| Formula | Space group | Case | Functional | Remark | Result |
|---|---|---|---|---|---|
| α-cristobalite SiO₂(101) surface with 4.9 single silanol groups per nm² | - | band of the O-H stretch of weakly hydrogen-bonded OH bonded to Si (the higher in wavenumber of 2 such; one mode per cell) at the reacting site before the step Hf-O-H* + HfCl4 → Hf-O-HfCl3* + HCl (earlier: HfCl4 binds at O-H and loses Cl as HCl, then H2O replaces the grafted group's Cl with OH, releasing HCl (three times)), computational cell 1.6 nm² in area | PBEsol | such values missed their lab check in r2SCAN+rVV10 | harmonic vibrational frequency 3590 cm^-1 |
| diamond cubic Si | #227 | O interstitial, charge 0, C2 symmetry, local vibrational mode: the highest of 2, an asymmetric Si-O-Si stretch | r2SCAN | - | harmonic frequency 1160 cm^-1; ω_harm (64-site cell, 1 k-point) 1138 cm^-1; harmonic frequency ω with the defect oxygen atom labeled as ¹⁸O instead of ¹⁶O 1107 cm^-1 |
| 4H-SiC | P63mc | interstitial C next to interstitial H, 4H polytype, charge 0, Cs symmetry, local vibrational mode: the 3rd highest of 7, shared by the defect's C and H | RPBE at r2SCAN's lattice | - | harmonic frequency 1369 cm^-1 |
| bixbyite In2O3 | Ia-3 | P on In's site, charge +2, C2 symmetry, local vibrational mode: the 3rd highest of 4 | r2SCAN | its lab check passed, but had no case like this | harmonic frequency 874 cm^-1 |
| gaseous NiOBr⁻ | - | triplet, anion of: bromooxonickel | ωB97X-D3(BJ) | - | harmonic vibrational wavenumber (mode 1 of 4, in increasing order) 123 cm^-1; harmonic vibrational wavenumber (mode 2 of 4, in increasing order) 125 cm^-1; harmonic vibrational wavenumber (mode 3 of 4, in increasing order) 248 cm^-1; harmonic vibrational wavenumber (mode 4 of 4, in increasing order) 888 cm^-1 |
| β-Si3N4 | P63/m | B on Si's site next to C on Si's site, charge 0, C1 symmetry, local vibrational mode: the 4th highest of 5, in a phonon gap | r2SCAN | its lab check passed, but had no case like this; may lie within the host's longitudinal optical band | harmonic frequency 773 cm^-1; ω_harm (¹²C → ¹³C at the defect's C) 772 cm^-1; harmonic local-mode frequency with boron-10 substituted for the defect's boron-11 atom 778 cm^-1; harmonic vibrational frequency with one ¹⁴N atom 1.42 Å from the defect's C replaced by ¹⁵N 769 cm^-1 |
| 2H-MoS₂ | - | vacancy-N pair (V_S–N_S), 2H polytype, at the measured lattice, charge +1, C3v symmetry, local vibrational mode: the 2nd highest of 2 | PBEsol | the structure may be metastable in r2SCAN; may lie within the host's longitudinal optical band | harmonic frequency 493 cm^-1 |
| AlN(10-10), with one NH2 on each top Al and one H on each top N | - | band of the antisymmetric N-H stretch of NH2 bonded to Al and Hf (one mode per cell) at the reacting site after the step N-H* + HfCl4 → N-HfCl3* + HCl, 0.9 nm² cell | rev-vdW-DF2 | the product may have lower forms | harmonic vibrational frequency 3372 cm^-1 |
| InGaZnO₄ | #10 | H-N pair (Hᵢ–N_O), Ga and Zn ordered in rows, charge 0, Cs symmetry, local vibrational mode: the 2nd highest of 3, a bend or wag of H across its bond to N | RPBE at r2SCAN's lattice | - | harmonic frequency 977 cm^-1 |
| hydroxylated β-Ga₂O₃(010) (5.8 terminal OH/nm², 5.8 bridging OH/nm²) | - | band of the O-H stretch of hydrogen-bonded OH bonded to two Ga (the highest in wavenumber of 4 such; 2 modes per cell), computational cell 1.4 nm² in area | PBEsol | such values missed their lab check in r2SCAN+rVV10 | intensity-weighted average harmonic wavenumber 3192 cm^-1 |
| H–Ge(100)(2×1) with one Ge–H bond per dimer atom | - | band of the bend of GeH bonded to three Ge (2 modes per cell) at the reacting site after the step Ge-H* + HfCl4 → Ge-HfCl3* + HCl, computational cell 1.3 nm² in area | r2SCAN+rVV10 | the product may have lower forms | intensity-weighted average harmonic wavenumber 562 cm^-1; ν̃_harm with H replaced by ²H 402 cm^-1 |
| bare W(110) | - | band of the up-and-down vibration of H bonded to three W (mixed with the in-plane vibration of H bonded to three W; 2 modes per cell) at the reacting site after the step H2 → H* + H* (H2 dissociates at a bond to H), 1.1 nm² cell | PBEsol | such values missed their lab check in r2SCAN+rVV10; the product may have lower forms | intensity-weighted average harmonic wavenumber 1248 cm^-1 |
| gaseous NbOF⁻ | - | quartet, anion of: fluorooxoniobium | ωB97X-D3(BJ) | a ground state's spin is unsure | harmonic vibrational wavenumber (mode 1 of 3, in increasing order) 164 cm^-1; harmonic vibrational wavenumber (mode 2 of 3, in increasing order) 514 cm^-1; harmonic vibrational wavenumber (mode 3 of 3, in increasing order) 930 cm^-1 |
| bare Ru(0001) | - | band of the antisymmetric deformation of CH3 bonded to Ru and Si (the lower in wavenumber of 2 such; 2 modes per cell) at the reacting site before the step Cl* + SiMe3* → SiMe3Cl (earlier: SiMe3Cl dissociates at its bond to Cl), 1.0 nm² cell | rev-vdW-DF2 | such values missed their lab check in r2SCAN+rVV10 | intensity-weighted average harmonic wavenumber 1289 cm^-1 |
| hexagonal GaN | - | N-N pair (Nᵢ–Nᵢ), charge +2, Cs symmetry, local vibrational mode: the 4th highest of 8 found about its light atoms | r2SCAN | the defect has a further local mode, which wasn't calculated | harmonic frequency 834 cm^-1; harmonic wavenumber ν̃ with both of the defect's nitrogen-14 atoms replaced by nitrogen-15 830 cm^-1 |
| gaseous WOF2⁺ | - | doublet, cation of: difluorooxotungsten | ωB97X-D3(BJ) | - | harmonic vibrational wavenumber (mode 1 of 6, in increasing order) 120 cm^-1; harmonic vibrational wavenumber (mode 2 of 6, in increasing order) 202 cm^-1; harmonic vibrational wavenumber (mode 3 of 6, in increasing order) 292 cm^-1; harmonic vibrational wavenumber (mode 4 of 6, in increasing order) 787 cm^-1; harmonic vibrational wavenumber (mode 5 of 6, in increasing order) 802 cm^-1; harmonic vibrational wavenumber (mode 6 of 6, in increasing order) 1160 cm^-1 |